DFT results

We ran the study of a defect (r²SCAN, along one configuration coordinate) on the point defect Ni_Al in cubic aluminum phosphide and found that its width of the defect's emission band at half its height, at 300 K is 0.25 eV and its defect's Huang-Rhys factor is 5.3.
We ran the study of a defect (r²SCAN, along one configuration coordinate) on the point defect B_P in zinc indium tin phosphide ZnIn2SnP4 (space group I-42m) and found that its width of the defect's emission band at half its height, at 300 K is 0.25 eV and its defect's Huang-Rhys factor is 6.1.
When Co on Bi's site in Bi24V2O41 (space group P222) is calculated with the study of a defect (r²SCAN, along one configuration coordinate), the width of the defect's emission band at half its height, at 300 K is 0.69 eV and the defect's Huang-Rhys factor is 40.4.
We ran the study of a defect (r²SCAN+rVV10, along one configuration coordinate) on the point defect Bi_Te in Cd2Zn2TeSe3 (space group C2) and found that its width of the defect's emission band at half its height, at 300 K is 0.28 eV and its defect's Huang-Rhys factor is 14.1.